Calculated properties

[HSE06 hybrid DFT] Y2ZnAl (Amm2, orthorhombic), Cd_Zn center, 1 in 6: energy of substitution = 0.10 eV
[HSE06 hybrid DFT] NiSnSb (R-3m, rhombohedral): formation energy from the elements = -0.12 eV per atom
[r2SCAN meta-GGA] Ti3TaIn2 (P4/mmm, tetragonal): formation energy from the elements = -0.20 eV per atom
[DFT (PBEsol)] In3Al2P2As3 (Cm): volume = 24.9 Å³ per atom
[r2SCAN meta-GGA] trilithium tantalate (P2/c, monoclinic), P_O center (5-fold site), 1 in 16 (remark: doubtful): total spin moment m_s of the cell = 1 μ_B
[r2SCAN meta-GGA] Mg2AgGa8 (P4/mmm, tetragonal), Ag_Ga (q = 0) center (site 2 of 3), 33-atom cell: mean outward displacement of first-shell atoms from the defect site = -0.004 Å, largest displacement magnitude among host-lattice atoms = 0.068 Å
[HSE06 hybrid DFT] Ag5Cu4 (Fmmm), (010) surface, 8.1 Å film: calculated band gap = 0.00 eV
[N12] GaAl3PSb3 (R3m, rhombohedral), P_Al (q = 0) center (site 2 of 3), 32-atom cell, from the pure elements (remark: doubtful: it includes the strain energy of another functional's geometry): E_f = 1.43 eV
[PET-OMat-S (machine-learned potential)] Rh8Sn (I4/mmm, tetragonal) (remark: without LO-TO splitting): maximum zone-center phonon frequency (no LO-TO splitting) = 205 cm⁻¹
[r2SCAN meta-GGA] Ti2CoGa3 (10-10) (P63/mmc, hexagonal), 13.0 Å film: work function Φ = 4.01 eV
[r2SCAN meta-GGA] BaAgAuSnSe4 (C2), neutral Sn vacancy, 32-atom cell, from the pure elements: E_f = 4.24 eV
[r2SCAN meta-GGA] Co5RhNi5 (P1, triclinic): formation energy from the elements = -0.01 eV per atom
[v2-sregTM] Sr2Pd3CuZn4 (P-4m2), Al substituting for Zn (site 1 of 3), 12.5% Al: D(E) averaged from about 0.4 eV below to about 0.4 eV above E_F = 0.444 states/eV per atom
[DFT (PBEsol)] ZnIn2S4, sheet: a-axis lattice constant = 3.861 Å, out-of-plane distance between the outermost atoms = 9.429 Å
[DFT (PBEsol)] Ti2Ni3PdSi2Ge2 (C2): volume = 13.7 Å³ per atom
[PBEsol+DMFT] Y2RuF2 (100) (I4/mmm, tetragonal), 12.2 Å film: calculated band gap = 0.00 eV